DFT results

Within r²SCAN, aluminium monoxycarbide (Al2CO) (P-4m2) is found to have a calculated bandgap of 1.40 eV.